Simulation summary

Bi3SbSe6 [P21/m] by r2SCAN with spin–orbit coupling (remark: The undoped crystal's own electrons and holes change the coefficient by 10 μV/K or more up to 10¹⁸ per cm³ at 600 K and up to 10¹⁹ at 900 K, and the second set's often at heavier doping and lower temperature too. Those values, of which some even have their sign reversed, hang on the gap, and on giving electrons and holes the same relaxation time. r2SCAN usually makes a gap too narrow. HSE06 gives these bands a gap of 0.86 eV) → intrinsic Seebeck coefficient along the direction of highest electrical conductivity at 300 K -694 μV K⁻¹, undoped Seebeck coefficient along the second-best conducting direction at 300 K -574 μV K⁻¹